DFT results

When the reaction Ni(CH2CHCH2)2* → Ni(CH2CHCH2)* + CH2CHCH2* on Ni-terminated δ-Ni2Si(100) (axes b < a < c) precovered with 2.9 CH2CHCH2 per nm² (slab area 1.05 × 10⁻¹⁴ cm² per cell) is calculated with rev-vdW-DF2 (remark: this method missed its lab check on clean surfaces' barriers; the saddle has no imaginary mode on a rigid slab), the transition-state energy relative to the adsorbed reactant is 0.82 eV, the energy of the activated complex relative to the reactant in the gas phase is -0.03 eV and the ΔΔE_TS (covered − clean, each vs. gas phase) is 2.68 eV.
We ran rev-vdW-DF2 on SiHCl3* → SiHCl2* + Cl* over Si-terminated tetragonal MoSi2(112) in the presence of 4.0 PF3 per nm² (slab area 1.24 × 10⁻¹⁴ cm² per cell) (remark: this method missed its lab check on clean surfaces' barriers; an adsorbed state may be short-lived; the layer has a lower arrangement that the search missed; the search may have missed a lower arrangement of the layer; only an estimate, as no saddle converged) and found that its transition-state energy relative to the adsorbed reactant is 0.69 eV.
When the reaction Hf(NH3)Cp2Cl* → Hf(NH3)Cp2* + Cl* on Hf/N-terminated HfN(100) is calculated with RPBE//rev-vdW-DF2, the transition-state energy relative to the adsorbed reactant is 0.65 eV.
We ran r2SCAN+rVV10//rev-vdW-DF2 on the reaction TaF5* → TaF4* + F* on Si-terminated TaSi2(10-12) precovered with 3.9 N(CH3)2 per nm² (slab area 1.53 × 10⁻¹⁴ cm² per cell) (remark: the same calculation in rev-vdW-DF2 missed its lab check on clean surfaces' barriers; the layer rearranges into a higher form than its reference, and a lower one may exist) and found that its transition-state energy relative to the adsorbed reactant is 0.74 eV and its energy of the activated complex relative to the reactant in the gas phase is 0.31 eV.
When the reaction Cu(hfac)(cod)* → Cu(cod)* + hfac* on Al-terminated θ-CuAl2(001) precovered with 13.7 H per nm² (1.83 nm² cell, cod: 1,5-cyclooctadiene, hfac: hexafluoroacetylacetonate) is calculated with rev-vdW-DF2 (remark: this method missed its lab check on clean surfaces' barriers; the surface itself rearranges; the layer rearranges into a higher form than its reference, and a lower one may exist; an adsorbed state may be short-lived; it may split as it lands; the barrier may be too high, as the path starts above the reactants' lowest state; the saddle has no imaginary mode on a rigid slab; may include a further rebuilding of the surface), the transition-state energy relative to the adsorbed reactant is 0.55 eV.
We ran optB88-vdW//rev-vdW-DF2 on the surface step AlH2(N(CH3)3)* → AlH(N(CH3)3)* + H* on the Al-terminated Ni2Al3(10-11) surface (remark: the same calculation in rev-vdW-DF2 missed its lab check) and found that its transition-state energy relative to the adsorbed reactant is 0.37 eV.
We ran optB88-vdW//rev-vdW-DF2 on the reaction (CH3)2NNH2* → N(CH3)2* + NH2* on Ru(0001) precovered with 1.3 dmpd per nm² (1.59 nm² cell, dmpd: 2,4-dimethylpentadienyl) (remark: the same calculation in rev-vdW-DF2 missed its lab check on clean surfaces' barriers) and found that its transition-state energy relative to the adsorbed reactant is 0.47 eV.
When *RuHCl3 → *RuCl3 + *H on the Al/Ru-terminated RuAl(110) facet is calculated with optB88-vdW//rev-vdW-DF2 (remark: the same calculation in rev-vdW-DF2 missed its lab check), the transition-state energy relative to the adsorbed reactant is 0.46 eV.
When the reaction RuCl* → Ru* + Cl* on Ru/Si-terminated CsCl-type RuSi(110) precovered with 14.4 Si per nm² (0.97 nm² cell) is calculated with RPBE//rev-vdW-DF2 (remark: an adsorbed state may be short-lived; the surface itself rearranges), the transition-state energy relative to the adsorbed reactant is 0.01 eV.
We ran r2SCAN+rVV10//rev-vdW-DF2 on the reaction Rh(hfac)(CO)2* → Rh(CO)2* + hfac* on Rh(111) precovered with 7.6 H per nm² (1.57 nm² cell, hfac: hexafluoroacetylacetonate) (remark: the same calculation in rev-vdW-DF2 missed its lab check on clean surfaces' barriers; the barrier may be too high, as the path starts above the reactants' lowest state; the slab's lower magnetic state isn't used) and found that its transition-state energy relative to the adsorbed reactant is 0.97 eV, its energy of the activated complex relative to the reactant in the gas phase is -2.92 eV and its ΔΔE_TS (covered − clean, each vs. gas phase) is 0.44 eV.
When the reaction MoO2(acac)2* → MoO2(acac)* + acac* on Mo(110) precovered with 4.6 O per nm² (1.75 nm² cell, acac: acetylacetonate) is calculated with optB88-vdW//rev-vdW-DF2 (remark: the same calculation in rev-vdW-DF2 missed its lab check on clean surfaces' barriers; DFT didn't follow the whole path; further bonds break past the saddle), the transition-state energy relative to the adsorbed reactant is 0.98 eV, the energy of the activated complex relative to the reactant in the gas phase is -4.50 eV and the ΔΔE_TS (covered − clean, each vs. gas phase) is 1.42 eV.
When the reaction Co(acac)2* → Co(acac)* + acac* on Co/Si-terminated CoSi2(110) (acac: acetylacetonate) is calculated with r2SCAN+rVV10//rev-vdW-DF2 (remark: the same calculation in rev-vdW-DF2 missed its lab check; may be bound too weakly, as this method favours another spin), the transition-state energy relative to the adsorbed reactant is 0.51 eV and the energy of the activated complex relative to the reactant in the gas phase is -2.73 eV.
When the reaction CHC* → CH* + C* on Si/Ti-terminated Ti5Si3(0001) is calculated with r2SCAN+rVV10//rev-vdW-DF2 (remark: the same calculation in rev-vdW-DF2 missed its lab check; run without spin, with rev-vdW-DF2's change with spin added; the program warned about an electronic state), the transition-state energy relative to the adsorbed reactant is 2.07 eV.
We ran RPBE//rev-vdW-DF2 on the breakup of surface-bound SiBr3Cl into an adsorbed SiBr3 fragment and one chlorine adatom on the scandium/silicon-terminated (010) face of ScSi (c the shortest axis, b the longest) (remark: the path may rise further; it probably has a faster way to split; only an estimate, as no saddle converged; further bonds break past the saddle) and found that its transition-state energy relative to the adsorbed reactant is 0.00 eV and its energy of the activated complex relative to the reactant in the gas phase is -2.00 eV.
When the reaction Hf(CH3O)(MeCp)(CH3)* → Hf(CH3O)(MeCp)* + CH3* on Si-terminated HfSi(210) (axes b < c < a) is calculated with optB88-vdW//rev-vdW-DF2 (remark: the same calculation in rev-vdW-DF2 missed its lab check), the transition-state energy relative to the adsorbed reactant is 0.94 eV.
When the reaction Ti(CH3)2Cp2* → Ti(cyclo[CCHCHCHCH])(CH3)2(Cp)* + H* on Si-terminated C54-TiSi2(111) precovered with 8.8 Si per nm² (slab area 1.82 × 10⁻¹⁴ cm² per cell) is calculated with optB88-vdW//rev-vdW-DF2 (remark: the same calculation in rev-vdW-DF2 missed its lab check on clean surfaces' barriers; a pose with a barely broken bond is lower; an adsorbed state may be short-lived; the search may have missed a lower arrangement of the layer), the transition-state energy relative to the adsorbed reactant is 0.92 eV.
We ran rev-vdW-DF2 on the reaction tmm* → CH2C(CH)CH2* + H* on Al/Cu-terminated η2-CuAl(001) (axes b < c < a) (tmm: trimethylenemethane) (remark: this method missed its lab check) and found that its transition-state energy relative to the adsorbed reactant is 1.86 eV.
When the reaction IrCl(CO)3* → IrCl(CO)2* + CO* on Si-terminated IrSi(011) (axes b < a < c) precovered with 7.6 Si per nm² (1.57 nm² cell) is calculated with RPBE//rev-vdW-DF2 (remark: an adsorbed state may be short-lived; it may split as it lands; only an estimate, as no saddle converged), the transition-state energy relative to the adsorbed reactant is 0.35 eV.
We ran rev-vdW-DF2 on the reaction cyclo[C(CH2)CHCCHCH]* → cyclo[C(CH2)CCCHCH]* + H* on Al-terminated D023-ZrAl3(110) (remark: this method missed its lab check) and found that its transition-state energy relative to the adsorbed reactant is 0.82 eV.
When AlH(CH3)(ads) → Al(CH3)(ads) + H(ads) on Al-terminated NiAl(100) is calculated with optB88-vdW//rev-vdW-DF2 (remark: the same calculation in rev-vdW-DF2 missed its lab check), the transition-state energy relative to the adsorbed reactant is 0.37 eV.
We ran optB88-vdW//rev-vdW-DF2 on the reaction cyclo[C(CF3)CHC(CF3)OSiO]* → SiOC(CF3)(CHC(CF3)(O))* on Ir(111) (remark: the same calculation in rev-vdW-DF2 missed its lab check) and found that its transition-state energy relative to the adsorbed reactant is 0.60 eV.
We ran optB88-vdW//rev-vdW-DF2 on Si2Cl6* → SiCl2SiCl3* + Cl* on Ni/Si-terminated NiSi(111) with 1.7 preadsorbed CH2CHCH2 per nm² (slab area 1.16 × 10⁻¹⁴ cm² per cell) (remark: the same calculation in rev-vdW-DF2 missed its lab check on clean surfaces' barriers) and found that its transition-state energy relative to the adsorbed reactant is 0.70 eV, its energy of the activated complex relative to the reactant in the gas phase is -0.13 eV and its ΔΔE_TS (covered − clean, each vs. gas phase) is 0.12 eV.
We ran r2SCAN+rVV10//rev-vdW-DF2 on the reaction Ni(CH2CHCH2)(Cp)* → Ni(CH2CHCH2)* + (Cp)* on Si-terminated NiSi2(111) precovered with 7.8 Cl per nm² (slab area 1.15 × 10⁻¹⁴ cm² per cell) (remark: the same calculation in rev-vdW-DF2 missed its lab check on clean surfaces' barriers; the surface itself rearranges; the layer rearranges into a higher form than its reference, and a lower one may exist; DFT didn't follow the whole path) and found that its transition-state energy relative to the adsorbed reactant is 2.77 eV and its energy of the activated complex relative to the reactant in the gas phase is 2.04 eV.